Computed values

[r²SCAN] trigonal NbMo3C2N2 [P3m1, #156]: lattice parameter a = 2.902 Å, unit cell dimension c = 11.45 Å
[GGA-PBE] rhombohedral Li2IrReO6 [R-3, #148], Zn_Li center, 12.5% Zn: lattice parameter a = 5.155 Å, unit cell dimension c = 13.36 Å, average distance from the dopant site to its 3 nearest neighbors = 1.919 Å, ΔV/V (per-atom volumes) = 1.064 %
[PBE+D3(BJ)] monoclinic MgCdI4 [C2/m, #12]: lattice parameter a = 15.47 Å, cell parameter along the b axis = 4.183 Å, unit cell dimension c = 7.257 Å, density = 5.158 g/cc, mean nearest-neighbour distance = 2.935 Å, β angle of the conventional unit cell = 118.0 °
[GGA-PBEsol] Cs2AgSbCl6 [I4/mmm], Br substituting for Cl, 1 in 18: lattice parameter a = 7.471 Å, unit cell dimension c = 10.65 Å, average distance from the dopant site to its 2 nearest neighbors = 2.752 Å, ΔV/V (per-atom volumes) = 0.795 %
[GGA-PBEsol] hexagonal Nb3CN2 [P-6m2, #187], Hf_Nb center (next to 3 C and 3 N), 1 in 12: lattice parameter a = 2.975 Å, unit cell dimension c = 8.553 Å, average distance from the dopant site to its 6 nearest neighbors = 2.271 Å, ΔV/V (per-atom volumes) = 0.875 %
[PBE+D3(BJ)] trigonal InGa3Se3S [P3m1, #156], I_Se center (site 1 of 3), 1 in 12: lattice parameter a = 3.827 Å, unit cell dimension c = 15.94 Å, average distance from the dopant site to its 3 nearest neighbors = 2.841 Å, ΔV/V (per-atom volumes) = 1.851 %
[GGA-PBE] trigonal GaAlAsSb [P3m1, #156], In_Al center, 1 in 9: lattice parameter a = 4.250 Å, unit cell dimension c = 6.988 Å, average distance from the dopant site to its 4 nearest neighbors = 2.736 Å, ΔV/V (per-atom volumes) = 1.104 %
[GGA-PBEsol] tetragonal TaNbRu2 [P4/mmm, #123]: lattice parameter a = 3.029 Å, unit cell dimension c = 6.788 Å, density = 12.69 g/cc, mean nearest-neighbour distance = 2.697 Å, shortest interatomic contact = 2.659 Å
[LDA] ScGaAl2O6 [R3], Sn substituting for Ga, 1 in 4: lattice parameter a = 4.966 Å, unit cell dimension c = 13.48 Å, average distance from the dopant site to its 6 nearest neighbors = 2.187 Å, ΔV/V (per-atom volumes) = 2.689 %
[GGA-PBEsol] tetragonal PdF4 [I41md, #109]: lattice parameter a = 6.579 Å, unit cell dimension c = 5.901 Å, density = 4.744 g/cc, mean nearest-neighbour distance = 1.891 Å, shortest interatomic contact = 1.849 Å
[LDA] tetragonal In2PAs [P-4m2, #115], Pb_In center (next to 4 P), 12.5% Pb: lattice parameter a = 4.227 Å, unit cell dimension c = 11.92 Å, average distance from the dopant site to its 4 nearest neighbors = 2.684 Å, ΔV/V (per-atom volumes) = 2.977 %
[GGA-PBEsol] trigonal Cd2SeTe [P3m1, #156]: lattice parameter a = 4.449 Å, unit cell dimension c = 7.277 Å, density = 5.744 g/cc, mean nearest-neighbour distance = 2.683 Å, mean separation ⟨d⟩ between selenium and its 4 closest neighbors = 2.671 Å
[GGA-PBEsol] Si [I41/amd], In substituting for Si, under +1% of biaxial strain in the (001) plane, 1 in 54: lattice parameter a = 3.881 Å, unit cell dimension c = 5.412 Å, average distance from the dopant site to its 4 nearest neighbors = 2.516 Å, ΔV/V (per-atom volumes) = 0.396 %
[GGA-PBEsol] InGaAlP3 [Imm2], Sb substituting for P (next to 2 Al and 2 In), 1 in 15: lattice parameter a = 3.967 Å, cell parameter along the b axis = 3.983 Å, unit cell dimension c = 16.95 Å, average distance from the dopant site to its 4 nearest neighbors = 2.656 Å, ΔV/V (per-atom volumes) = 2.227 %
[GGA-PBEsol] cubic Fe [Fm-3m, #225] (remark: doubtful): lattice parameter a = 3.404 Å, density = 9.405 g/cc, mean nearest-neighbour distance = 2.407 Å, mean separation ⟨d⟩ between iron and its 12 closest neighbors = 2.407 Å [measured: a = 3.591 Å (γ, fcc, 295 K); Fe (α (bcc), Im-3m): density = 7.86 g/cm³]
[r²SCAN] monoclinic LuYTa2O8 [C2, #5], N_O center (site 1 of 4), 6.25% N: lattice parameter a = 6.950 Å, cell parameter along the b axis = 10.93 Å, unit cell dimension c = 5.027 Å, d_avg (doped site to nearest atom) = 1.993 Å, ΔV/V (per-atom volumes) = 0.732 %
[GGA-PBEsol] rhombohedral KNbO3, Mg_K center, 1 in 7: lattice parameter a = 5.625 Å, unit cell dimension c = 6.937 Å, average distance from the dopant site to its 12 nearest neighbors = 2.743 Å, ΔV/V (per-atom volumes) = -1.220 %
[r²SCAN] trigonal TaNbC2 [P-3m1, #164], Sb_Nb center, 12.5% Sb: lattice parameter a = 3.702 Å, unit cell dimension c = 8.947 Å, average distance from the dopant site to its 5 nearest neighbors = 2.204 Å, ΔV/V (per-atom volumes) = 1.125 %
[rev-vdW-DF2] monoclinic Sb4SeTe5 [P2/m, #10], Si_Sb center (next to 2 Se and 4 Te), 25% Si: lattice parameter a = 7.188 Å, cell parameter along the b axis = 4.148 Å, unit cell dimension c = 10.36 Å, average distance from the dopant site to its 6 nearest neighbors = 2.875 Å, ΔV/V (per-atom volumes) = -5.744 %
[r²SCAN] orthorhombic WMoSi4 [Cmmm, #65]: lattice parameter a = 4.537 Å, cell parameter along the b axis = 7.812 Å, unit cell dimension c = 4.539 Å, density = 8.095 g/cc, mean nearest-neighbour distance = 2.588 Å, shortest interatomic contact = 2.576 Å
[PBE+D3(BJ)] trigonal NbWS2Se2 [P3m1, #156], Cl_S center (next to 3 Nb), 1 in 8: lattice parameter a = 3.283 Å, unit cell dimension c = 12.39 Å, average distance from the dopant site to its 3 nearest neighbors = 2.546 Å, ΔV/V (per-atom volumes) = 0.448 %
[GGA-PBEsol] orthorhombic GeSi3 [Cmcm, #63], P_Si center (next to 2 Ge and 2 Si), 8.33% P: lattice parameter a = 7.762 Å, cell parameter along the b axis = 10.95 Å, unit cell dimension c = 3.873 Å, average distance from the dopant site to its 4 nearest neighbors = 2.386 Å, ΔV/V (per-atom volumes) = -0.906 %
[GGA-PBEsol] TiIrSi [Pnma]: lattice parameter a = 6.209 Å, cell parameter along the b axis = 3.845 Å, unit cell dimension c = 7.185 Å, density = 10.38 g/cc, mean nearest-neighbour distance = 2.473 Å, shortest interatomic contact = 2.372 Å
[r²SCAN] orthorhombic Sc2GaN3 [Cmc21, #36]: lattice parameter a = 10.73 Å, cell parameter along the b axis = 6.186 Å, unit cell dimension c = 4.570 Å, density = 4.414 g/cc, mean nearest-neighbour distance = 2.002 Å, shortest interatomic contact = 1.931 Å